Calculated properties

| crystal | symmetry | case | functional | remark | mean phonon thermal conductivity κ_ph at 300 K calculated using r2SCAN with a Hubbard U correction [W/mK] | lattice thermal conductivity along the least conductive direction at 300 K (BTE, r2SCAN+U) [W/mK] | r2SCAN+U Boltzmann-transport phonon thermal conductivity anisotropy factor (highest/lowest direction) at T = 300 K |
|---|---|---|---|---|---|---|---|
| Gd₃CuO₆ | P-1 | temperature: 300 | Boltzmann equation in r²SCAN+U | without scattering by spins | 3.71 | 3.13 | 1.30 |
| Mn₃Cr(PO₄)₄ | P-1 | temperature: 300 | Boltzmann equation in r²SCAN+U | without scattering by spins | 4.37 | 2.88 | 1.86 |
| TiVO₃ | R-3 | temperature: 300 | Boltzmann equation in r²SCAN+U | without scattering by spins | 15.81 | 14.98 | 1.17 |
| SrCoRuO₅ | P2₁/c | temperature: 300 | Boltzmann equation in r²SCAN+U | without scattering by spins | 4.61 | 2.11 | 3.06 |
| LaMoO₃ | Pnma | temperature: 300 | Boltzmann equation in r²SCAN+U | without scattering by spins | 5.20 | 5.01 | 1.07 |